- SrLi4 (No. 194), -2.4% [0001] uniaxial strain: PET-OMat-S (machine-learned potential) volume 27 A^3/atom